DFT results

Compound & Space group & Theory & Remark & Highest Γ-point phonon frequency [cm^-1] \\
\hline
Mo$_{3}$W$_{2}$S$_{4}$Se$_{6}$ & Cm & PET-OMat-S+D3(BJ) (machine-learned potential) & without LO-TO splitting & 415 \\